DFT results

* amorphous indium zinc oxide with an atomic In:Zn ratio of 1:1, In atom (bonded to 6 O; 2.60 Å from the defect) at interstitial H (charge -1; as a hydroxyl; nearest metals In at 2.6 Å, In at 2.6 Å, Zn at 2.7 Å, In at 2.7 Å and Zn at 2.7 Å): DFT-r2SCAN (remark: such values missed their lab check, which had only other elements; a learned potential made the glass; the structure isn't a minimum in HSE06; it may ionize in a larger cell; metals trap two of the electrons, and in HSE06 such forms are almost never as stable as charge +1; includes a lasting rearrangement of the glass) quadrupole coupling C_Q of ¹¹⁵In 104 MHz, field-gradient asymmetry η 0.87
* free pair of neutral beryllium and oxygen atoms, lowest electronic state found, relative to the separate atoms: scalar-relativistic ωB97M-V (remark: not checked against measurements) interaction energy (0.6 Å apart) 62.70 eV, interaction energy (0.7 Å apart) 35.49 eV, interaction energy (0.8 Å apart) 17.52 eV, interaction energy (0.9 Å apart) 6.641 eV, interaction energy (1 Å apart) 0.500 eV, interaction energy (1.1 Å apart) -2.729 eV
* Cu in Fm-3m, free-standing 1.39 nm thick (110) film, 11 atomic layers, 300 K, current along [1-10], by projection on atomic spheres: DFT-r2SCAN share of the ballistic conductance (layer 1 from the top) 8.7 %, share of the ballistic conductance (layer 2 from the top) 9.2 %, share of the ballistic conductance (layer 3 from the top) 9.2 %, share of the ballistic conductance (layer 4 from the top) 8.8 %, share of the ballistic conductance (layer 5 from the top) 9.7 %, share of the ballistic conductance (layer 6 from the top) 8.9 %
* an O vacancy near the interface of amorphous Al2O3 on amorphous InGaZnO4, 0.2 Å into the amorphous InGaZnO4 from interface 1, total charge +1, reaction: H in the O vacancy → the vacancy + H on a nearby anion: HISS + transition-state theory with a kT/h prefactor (remark: one path at one site in one model; the products have a lower arrangement; not checked against measurements) log10 of the zero-point-corrected reverse rate per second (at 125 °C) -1.8, log10 of the zero-point-corrected reverse rate per second (at 400 °C) 4.5